## Cu₂FeGa₄ (space group I4/mmm, no. 139)
r2SCAN meta-GGA results
remark: doubtful: a missing or small moment may come from starting with too little spin, or none
atomic volume: 14 Å³ per atom

## Al₂In₃P₅ (space group I4̄m2, no. 119), -1% biaxial strain in the (001) plane
PET-OMat-S (machine-learned potential) results
atomic volume: 24 Å³ per atom